DFT results

EV93 predicts that MgCd2Te3 (Cc) (+0.5% uniaxial strain along [010]) has a me* of 0.15 m0.

mBJ predicts that KLaO2 (P6_3/mmc) (on the lattice of KYO2) (remark: doubtful) has a me* of 4.59 m0.